First-principles data

monoclinic CaSrSi4 (P2/c, #13)
functional: DFT (PBE)
remark: doubtful: it includes the strain energy of another functional's geometry
mixing energy relative to SrSi2 and CaSi2 in the I41/amd structure: 5.670 meV/atom

(0001)-oriented hexagonal tantalum disilicide surface, d_slab = 13.1 Å
functional: DFT (PBEsol)
average distance from each atom to its closest neighbor: 2.574 Å
distance between the top and bottom atomic planes of the slab: 11.12 Å
smallest interatomic separation: 2.521 Å